Calculated properties

formula & space group & functional & result & experimental value \\
\hline
MoN$_{2}$F$_{4}$ & P$\bar{1}$ & r²SCAN+U+rVV10 & hole mass (along a) 22 m_e & - \\
Fr$_{2}$Ag$_{2}$ZrTe$_{4}$ & C222 & r²SCAN+rVV10 & hole mass (along b) 0.58 m_e; hole mass (along c) 1.0 m_e; hole mass (along a) 1.6 m_e & - \\
AgNbTeO6 & P-31c & r2SCAN meta-GGA & hole mass (in the ab plane) 2.4 m_e; hole mass (along c) 1.6 m_e & - \\
Si (elemental silicon) & P2$_{1}$/m & r2SCAN meta-GGA & hole mass (along a) 0.18 m_e; hole mass (along b) 0.52 m_e; hole mass (normal to the ab plane) 8.1 m_e & Si (phase not stated): hole mass = 0.16 m_e (smallest effective mass) \\